First-principles data

We ran r2SCAN+D4 on a neutral Sb vacancy (VSb) in BeNaSb [P6₃/mmc] (under -1.6% of biaxial strain in the (0001) plane, 24-atom cell, from the pure elements) and found that its ΔE_f is 4.36 eV. When a neutral Ta vacancy (site 3 of 3) in Ta3WMo3 [R3m] (28-atom cell, from the pure elements) is calculated with DFT-PBEsol, the ΔE_f is 4.83 eV. When a neutral Nb vacancy (VNb) (6-fold site) in Ga₂Nb₃ [P4/mbm] (30-atom cell, Ga-rich) is calculated with DFT-PBEsol, the ΔE_f is 2.64 eV. When a neutral F interstitial in Ga5As4Sb [Cm] (30-atom cell, from the pure elements) is calculated with DFT-r2SCAN (remark: doubtful: it includes the strain energy of another functional's geometry), the ΔE_f is -2.14 eV. We ran DFT-PBE on neutral interstitial Li (Liᵢ) in NbTaO₅ [Pm] (28-atom cell, from the pure elements) and found that its ΔE_f is -1.73 eV. We ran SevenNet-0 (machine-learned potential) on a neutral Ni vacancy in CaNi2Si2 [I4/mmm] (25-atom cell, from the pure elements) and found that its ΔE_f is 1.21 eV. When a neutral Ba vacancy (VBa) in barium zirconate [Cmmm] (under +0.8% of biaxial strain in the (110) plane, 30-atom cell, from the pure elements) is calculated with MACE-MPA-0 (machine-learned potential), the ΔE_f is 7.83 eV. We ran SevenNet-0 (machine-learned potential) on a neutral lattice vacancy (VGe) (site 1 of 2) in 4H-germanium (under -3% of biaxial strain in the (0001) plane, 32-atom cell, from the pure elements) and found that its ΔE_f is 0.94 eV. We ran DFT-PBEsol on a neutral N vacancy (VN) (site 4 of 6) in AlIn₂N₃ [Cm] (24-atom cell, from the pure elements) and found that its ΔE_f is 1.33 eV. We ran LAK on a neutral Ta vacancy (VTa) in Ta₂HfGe₆ [C222] (36-atom cell, from the pure elements) (remark: doubtful: it includes the strain energy of another functional's geometry) and found that its ΔE_f is 2.58 eV. We ran DFT-PBE on a neutral Cu-on-Al antisite defect (CuAl) in Al₄CuAu [I422] (24-atom cell, from the pure elements) (remark: doubtful: it includes the strain energy of another functional's geometry) and found that its ΔE_f is 0.44 eV. When a neutral W vacancy (VW) in WTaC [P3m1] (27-atom cell, from the pure elements) is calculated with DFT-PBEsol, the ΔE_f is 3.52 eV.